Simulation summary

## amorphous SiO2 with 4.1 OH per nm², Si(NCO)4 adsorbed on a full inhibitor layer of (dimethylamino)trimethylsilane (bound by SiMe3(NMe2) + H* → SiC3H9* + C2H7N; 2.8 per nm²), less one molecule per cell,, 1.45 nm² cell
optB88-vdW//r2SCAN+rVV10 results
remark: not checked against measurements; one patch of a glass that a learned potential made; the slab has a lower form
ΔE_ads for the molecularly adsorbed state (negative = stable): -1.10 eV

## native cobalt oxide, modelled as wurtzite CoO(0001) with 5.7 bridging OH/nm², tetrakis(dimethylamido)hafnium adsorbed on a full inhibitor layer of 3-hexyne (bound by hexyne + H* → C6H11*; 2.8 per nm²), in-plane cell area 1.40 nm²
optB88-vdW//r2SCAN+rVV10 results
remark: not checked against measurements; this method nearly closes the oxide's gap
ΔE_ads for the molecularly adsorbed state (negative = stable): -0.80 eV

## pristine W(110), W(CO)6 adsorbed on a full inhibitor layer of aniline (bound by aniline → C6H6N* + ½ H2; 2.7 per nm²), in-plane cell area 1.48 nm²
rev-vdW-DF2//r2SCAN+rVV10 results
remark: not checked against measurements
ΔE_ads for the molecularly adsorbed state (negative = stable): -0.50 eV

## pristine Mo(110), (tert-butylimido)tris(dimethylamido)tantalum adsorbed on a full inhibitor layer of (dimethylamino)trimethylsilane (bound by SiMe3(NMe2) → SiC5H14N* + ½ H2; 2.0 per nm²), in-plane cell area 1.54 nm²
optB88-vdW//r2SCAN+rVV10 results
remark: not checked against measurements
ΔE_ads for the molecularly adsorbed state (negative = stable): -0.93 eV

## Ru(0001) with a (2×2) overlayer of 0.25 ML O in hcp hollow sites, tetrakis(tert-butoxo)hafnium adsorbed, in-plane cell area 1.76 nm²
RPBE//r2SCAN+rVV10 results
remark: not checked against measurements; includes a rearrangement of the surface
ΔE_ads for the molecularly adsorbed state (negative = stable): 3.01 eV

## amorphous HfO2 with 6.7 OH per nm², HfCl4 adsorbed on a full inhibitor layer of 1,2-ethanedithiol (bound by ethanedithiol + OH* → C2H5S2* + H2O; 3.3 per nm²), less one molecule per cell,, 1.19 nm² cell
rev-vdW-DF2//r2SCAN+rVV10 results
remark: not checked against measurements; one patch of a glass that a learned potential made
ΔE_ads for the molecularly adsorbed state (negative = stable): -1.07 eV

## NH2/NH-terminated amorphous Si3N4 (4.3 NH2/nm², 4.3 NH/nm²), tetrakis(dimethylamido)hafnium adsorbed on a full inhibitor layer of pinacolborane (bound by HBpin + H* → BC6H12O2* + H2; 1.7 per nm²), in-plane cell area 1.16 nm²
ωB97M-V//r2SCAN+rVV10 results
remark: not checked against measurements; one patch of a glass that a learned potential made; the slab has a lower form
ΔE_ads for the molecularly adsorbed state (negative = stable): -0.99 eV

## clean TiN(100), bis(ethylcyclopentadienyl)ruthenium adsorbed on a full inhibitor layer of 2,2,6,6-tetramethyl-3,5-heptanedione (enol) (bound by Hthd → C11H19O2* + ½ H2; 1.7 per nm²), less one molecule per cell,, in-plane cell area 1.78 nm²
optB88-vdW//r2SCAN+rVV10 results
remark: not checked against measurements
ΔE_ads for the molecularly adsorbed state (negative = stable): -1.56 eV

## amorphous Al2O3 with 7.2 OH per nm², MoO2Cl2 adsorbed on a full inhibitor layer of (dimethylamino)dimethyl(3,3,3-trifluoropropyl)silane (bound by SiMe2(C2H4CF3)(NMe2) + H* → SiC5H10F3* + C2H7N; 1.8 per nm²), 1.11 nm² cell
ωB97M-V//r2SCAN+rVV10 results
remark: not checked against measurements; one patch of a glass that a learned potential made; the slab has a lower form
ΔE_ads for the molecularly adsorbed state (negative = stable): -0.43 eV

## disordered RuO2 layer on Ru(0001), with 3.8 OH per nm² (a model of ruthenium's native oxide), dichlorobis(cyclopentadienyl)hafnium adsorbed, in-plane cell area 1.57 nm²
r2SCAN+rVV10 results
remark: not checked against measurements; includes a rearrangement of the surface; one patch of a glass that a learned potential made
ΔE_ads for the molecularly adsorbed state (negative = stable): -1.53 eV

## pristine Cu(111), (1-ethyl-1,4-cyclohexadiene)(ethylbenzene)ruthenium adsorbed on a full inhibitor layer of aniline (bound by aniline → C6H6N* + ½ H2; 5.4 per nm²), in-plane cell area 1.48 nm²
r2SCAN+rVV10 results
remark: not checked against measurements
ΔE_ads for the molecularly adsorbed state (negative = stable): -0.68 eV

## OH-terminated a-WO3 (4.1 OH/nm²) as a model for tungsten native oxide, H2O adsorbed on a full inhibitor layer of trimethoxy(propyl)silane (bound by Si(nPr)(OMe)3 + H* → SiC5H13O2* + CH4O; 2.0 per nm²), in-plane cell area 1.46 nm²
HSE06-D3(BJ)//r2SCAN+rVV10 results
remark: r2SCAN+rVV10 missed its lab check on layers' densities and losses; one patch of a glass that a learned potential made
ΔE_ads for the molecularly adsorbed state (negative = stable): -0.30 eV